Simulation summary

MnP-type PdSi (Pnma) / DFT-PBEsol / density of states at the Fermi level 0.230 states/eV per atom
orthorhombic Al1 Cl4 Cu1 (No. 65) / DFT (LDA) / energy of formation -1.36 eV/atom
tetragonal Hf1 N8 Si5 (No. 82) / GFN1-xTB (tight binding) / volume 11.0 Å³/atom
Ga6PAs5 (P3m1), -1.2% biaxial strain in the (10-10) plane / GFN1-xTB (tight binding) / energy relative to the unstrained cell 2.558 meV/atom / mean in-plane stress, positive in tension -1.479 GPa